DFT results

* rhombohedral InGaO3 in R3c, no. 161, (11-20) in-plane biaxial strain of -3%: HSE06@PBE computed E_gap 3.16 eV [experiment: unstrained InGaO3 (β-Ga2O3 type, C2/m): band gap 3.3 eV (approximate)]
* tetragonal BaCaSn2O6 in P4/mmm, no. 123: PBEsol+D3(BJ) (remark: doubtful) hole effective mass m_h* harmonically averaged over directions 1.701 m_e